Task: estimate the r²SCAN result for a (0 0 1)-oriented KRh2As2 surface (I4/mmm, tetragonal).
Answer: surface energy γ 0.36 J m-2

Task: estimate the r²SCAN result for YRh2In (Fm-3m).
Answer: mass per unit volume 9.47 g cm⁻³, energy relative to competing phases -44 meV per atom, cohesive energy 5.16 eV atom⁻¹ and N(EF) 0.25 per eV per atom

Task: estimate the r2SCAN+U result for a (0 1 0)-oriented NiMnO3 surface (Pnma, orthorhombic) (remark: perhaps lowered by a distortion).
Answer: surface energy γ 0.96 J m-2

Q: What does r²SCAN give for Pd4SnAs (Pnma, orthorhombic)?
A: The V/N is 16.2 Å3/atom.

Q: What does optB86b-vdW give for Pd2Hg (P-3m1)?
A: The V/N is 16.8 Å3/atom.

Q: What does GGA-PBEsol give for GaHf2NbO8 (I-42m, tetragonal)?
A: The mass per unit volume is 8.55 g cm⁻³ and the energy relative to competing phases is 56 meV per atom.

Task: estimate the r²SCAN result for Mg5ZrTa2N8 (C2/m, monoclinic).
Answer: ΔHf -1.36 eV atom⁻¹

Q: What does r²SCAN give for a (0001)-oriented Cs2NaCoPd3Te6 surface (R-3m, rhombohedral) (spin-paired calculation)?
A: The surface energy γ is 0.23 J m-2.

Q: What does r²SCAN give for Lu2Br5Cl (Pnc2, orthorhombic)?
A: The ΔHf is -2.15 eV atom⁻¹.

Q: What does r2SCAN+U give for a (1 0 0)-oriented ZnNiMnF6 surface (P42nm, tetragonal)?
A: The surface energy γ is 0.70 J m-2.

Q: What does r2SCAN+U give for Ag2BiNi2V3O12 (I41/acd, tetragonal)?
A: The modulus of rigidity (G) is 43 GPa and the E-modulus is 116 GPa.

Q: What does HSE give for AlTaO4 (P2/c, monoclinic)?
A: The calculated min. direct gap is 5.56 eV.

Task: estimate the HSE result for Cu3Au3Ta2Se8 (C222, orthorhombic).
Answer: magnetic moment per atom 0.00 Bohr magnetons per atom

Task: estimate the GGA-PBEsol result for Pt4ZnSi3 (Pmn21).
Answer: mass per unit volume 13.01 g cm⁻³, energy relative to competing phases -19 meV per atom and N(EF) 0.19 per eV per atom

Q: What does r2SCAN+rVV10 give for HgCd2SeS2 (Imm2, orthorhombic)?
A: The K0 is 60 GPa.

Q: What does DFT-LDA give for monoclinic Co3Se4?
A: The modulus of rigidity (G) is 56 GPa and the E-modulus is 146 GPa.